Simulation summary

Crystal; Space group; Case; Method; Total energy per atom referenced to zero strain [meV atom⁻¹]; Applied uniaxial stress (σ > 0 for tension) [GPa]
WMo2Si6; C222; -1.5% uniaxial deformation along [010]; DFT (PBEsol); 3.985; -6.428